Calculated properties

At the N12 level, the (1 1 0) face of Sc₅Bi₄Te [I4/m, No. 87] (13.2 Å thick film) shows a workfunction of 3.55 eV. According to PBEsol, the (1 0 1) face of TiRu₅Si₄ [P4/mmm, No. 123] (5.8 Å thick film) has a workfunction of 4.45 eV. At the optB88-vdW level, the (0 1 0) face of La₃NTeSe [P2₁/m, No. 11] (4.2 Å thick film) shows a workfunction of 2.55 eV. According to MS-B86bl, a (110) slab of YScPd₂ (about 7 Å thick, with platinum in place of the outermost palladium) has a workfunction of 3.27 eV. At the r²SCAN+SOC level, the (10-10) face of LaZrPd₂Sb₂ [P-3m1, No. 164] (7.9 Å thick film) shows a workfunction of 4.32 eV. According to PBEsol, the (1 1 0) face of Mn₂NiAl₃ [P4/mmm, No. 123] (7.8 Å thick film) has a workfunction of 4.68 eV. According to PBEsol, a (110) slab of CrIr₄ (parent-cubic {210} orientation, thickness of about 8 Å, with replacement of the outermost iridium by gold) has a workfunction of 5.05 eV. According to optB88-vdW, the (1 1 0) face of ordered Hf₀.₅Zr₂.₅Ru₂ [P4/mmm, No. 123] (6.9 Å thick film) has a workfunction of 4.44 eV. According to HSE06, the (1 0 0) face of dititanium carbide [Pnma, No. 62] (19.8 Å thick film) has a workfunction of 2.48 eV. At the r2SCAN level, the (11-20) face of Ti₂InS [R3m, No. 160] (10.0 Å thick film) shows a workfunction of 3.58 eV. According to PBEsol, the (1 1 0) face of Nb₂FePd [P4/mmm, No. 123] (7.9 Å thick film) has a workfunction of 4.25 eV. According to rev-vdW-DF2, the (1 1 0) face of HfTa₃WC₅ [I4mm, No. 107] (8.9 Å thick film) has a workfunction of 3.95 eV.